DFT results

r²SCAN+rVV10 gives WO2F2 (Cmcm, #63) (T = 300 K) a 100 × F_cubic/F_harmonic at classical thermal displacements of 14, a percentage contribution of four-phonon processes to the scattering of heat-carrying phonons of 15 and a percentage of lattice thermal conductivity from wave-like tunnelling of 4.

r2SCAN meta-GGA gives Ba4ZrN4 (P-1, #2) a mean phonon frequency ⟨ω⟩ for Ba atoms of 91 cm^-1, a mean phonon frequency ⟨ω⟩ for Zr atoms of 225 cm^-1 and a mean phonon frequency ⟨ω⟩ for N atoms of 333 cm^-1.

r²SCAN+rVV10 predicts that Hf2Se3S (Pmn21, #31) (T = 300 K) has a phonon thermal conductivity of 7.4 W/m·K, a κ_lat without phonon-isotope scattering of 7.4 W/m·K, a polycrystalline lattice thermal conductivity (100 nm grain size) of 4.1 W/m·K, a phonon thermal diffusivity D_ph of 4.7 mm²/s, a constant-volume heat capacity of 1.57 MJ/(m³ K) and a heat-capacity-weighted phonon–phonon linewidth in per cent of frequency of 2.5.

r²SCAN+rVV10 predicts that Cs4TeSe (P4/mmm, #123) has an averaged Cs self-IFC of 24 N/m, an averaged Te self-IFC of 39 N/m and an averaged Se self-IFC of 34 N/m.